LaNiRh2 (R-3m) by r²SCAN -> unscreened Drude plasma frequency ħω_p 3.03 eV, lowest principal unscreened plasma frequency 2.56 eV, energy of the lowest plasmon mode 10.11 eV, −Re(ε)/Im(ε) at a wavelength of 633 nm 0.33, solar-weighted absorptance of an optically thick sample 35 %, daylight transmittance of a 10 nm film 19 %
Ba₄Mg₃Ga (P4/mmm) by r²SCAN -> small-sphere absorption in water over the 400–700 nm range 30 μm²/μm³, small-sphere absorption in water over the 700–1350 nm range 9.4 μm²/μm³